| Formula | Space group | Method | Mean density of states in a window of roughly ±0.2 eV centred on EF [states/eV per atom] |
|---|---|---|---|
| TiMo2Pt2Al3 | P4mm | GGA-PBEsol | 0.592 |